Simulation summary

The boron-iron pair (B_Ga–Fe_Ga) in α-GaN (charge 0, spin 5/2, about C1 symmetry, nucleus: Ga with 4 N at 1.95 to 1.96 Å, 3.21 Å from the atom with the most spin) was studied in DFT-HSE06 (remark: the isotropic part lacks core polarization), where its isotropic ⁶⁹Ga hyperfine coupling a equals 6.06 MHz and its axial ⁶⁹Ga hyperfine coupling b (A∥ = a + 2b) equals 0.96 MHz.